At the MACE-MPA-0 (machine-learned potential) level, RuMoGe2Si2 (Amm2) shows an incompressibility of 158 GPa. According to r2SCAN, trigonal GaAlAsSb (P3m1, trigonal) has an incompressibility of 64 GPa. At the PBE+D3(BJ) level, Mg3ZnO4 (P4/mmm) shows an incompressibility of 161 GPa. According to MACE-MPA-0 (machine-learned potential), monoclinic Sr2ZrRuO6 (C2/m, monoclinic) has an incompressibility of 154 GPa. According to PET-OMat-S (machine-learned potential), cubic ordered Mg0.5Cd0.5Ag (Fm-3m, cubic) has an incompressibility of 68 GPa. According to PET-OMAD-S (machine-learned potential), monoclinic Pd3Cd3As2 (Pm, monoclinic) (remark: doubtful: it relaxed to a cell whose proportions differ from the given one's by over 8%) has an incompressibility of 97 GPa. At the MACE-MPA-0 (machine-learned potential) level, monoclinic PdNiGeSi (Pm, monoclinic) shows an incompressibility of 132 GPa. At the PET-OMAD-S (machine-learned potential) level, monoclinic NbMo3 (P2/m, monoclinic) shows an incompressibility of 234 GPa. At the PET-OMat-S (machine-learned potential) level, orthorhombic MoGa2B2 (Imm2, orthorhombic) shows an incompressibility of 146 GPa. According to PET-OMat-S (machine-learned potential), orthorhombic Sn2GePb (I212121, orthorhombic) has an incompressibility of 35 GPa. According to PET-MAD-S 1.6 (machine-learned potential), hexagonal ordered Si0.5Ge0.5 (P-6m2, hexagonal) has an incompressibility of 77 GPa. At the MACE-MPA-0 (machine-learned potential) level, Hf4Al3C6 (P63/mmc) shows an incompressibility of 236 GPa. At the PBEsol level, chalcopyrite MgSiAs2 (I-42d) shows an incompressibility of 62 GPa. According to WC, rock salt cadmium sulfide has an incompressibility of 90 GPa. In the lab, CdS (wurtzite, P63mc) shows a bulk modulus of 62 GPa (298 K). At the PET-MAD-S 1.6 (machine-learned potential) level, La2SbF2Cl (P4mm) (on the lattice of La2AsF2Cl) shows an incompressibility of 96 GPa. At the PBEsol level, monoclinic SbB3O6 (C2, monoclinic) shows an incompressibility of 51 GPa. According to PBE, trigonal Cu2InScO4 (P-3m1, trigonal) has an incompressibility of 128 GPa. According to PBE+D3(BJ), trigonal ordered ZrS0.5Se1.5 (P-3m1, trigonal) has an incompressibility of 41 GPa. At the MACE-MPA-0 (machine-learned potential) level, monoclinic MnFe5Sn2Ge2 (Cm, monoclinic) shows an incompressibility of 82 GPa. At the LDA level, PbSnS2 (R-3m) shows an incompressibility of 64 GPa. According to MACE-MPA-0 (machine-learned potential), NiO (F-43m) (on the lattice of ZnO) has an incompressibility of 130 GPa. Experimentally, unstrained NiO (bunsenite, Fm-3m) has a bulk modulus of 199 GPa (298 K, isothermal). At the EAM (force field) level, hcp aluminum (P63/mmc, hexagonal) shows an incompressibility of 81 GPa. When Al (Fm-3m) is measured, the bulk modulus is 75 GPa (adiabatic). At the PBEsol level, orthorhombic TiTaGe2 (Amm2, orthorhombic) shows an incompressibility of 157 GPa. At the PET-OMat-S (machine-learned potential) level, tetragonal PbMgSSe (P4/mmm, tetragonal) shows an incompressibility of 54 GPa.